Calculated properties

Q: What does r²SCAN give for Ca2Pt4Al3Ge (P-4m2)?
A: The plasma frequency is 4.40 eV, the rms Fermi velocity is 5.28 ×10⁵ m/s, the resistivity times mean free path is 14.2 ×10⁻¹⁶ Ω m², the lowest plasma frequency is 3.02 eV, the highest plasma frequency is 4.95 eV and the resistivity times mean free path along best axis is 11.0 ×10⁻¹⁶ Ω m².

Task: estimate the r²SCAN result for orthorhombic ordered ScHf0.5Zr0.5 (Pmm2).
Answer: states at the Fermi level per eV per atom of its element (Sc 3d) 1.11, states at the Fermi level per eV per atom of its element (Hf 5d) 0.92 and states at the Fermi level per eV per atom of its element (Zr 4d) 0.95